{"formula": "amorphous InGaZnO4 of low density (5.53 g/cm³)", "case": "O atom (bonded to 1 In, 1 Ga and 1 Zn; 3.08 Å from the defect) at interstitial H (charge +1; as a hydroxyl; nearest metals Ga at 2.4 Å, In at 2.7 Å, Ga at 2.8 Å, Zn at 2.9 Å and Ga at 2.9 Å)", "xc": "HSE06 on r2SCAN geometries", "remark": "such values missed their lab check; a learned potential made the glass", "¹⁷O quadrupolar coupling constant C_Q [MHz]": 5.33}